When NaBiMgS₃ [P2₁/m, #11] is calculated with r2SCAN meta-GGA, the nearest neighbours (Mg–S) is 2.60 Å, the nearest neighbours (Bi–S) is 2.76 Å and the nearest neighbours (Na–S) is 2.83 Å.